DFT results

r2SCAN gives Ba5Zr2P3 (P21/c, no. 14) a formation energy per atom of -0.92 eV/atom.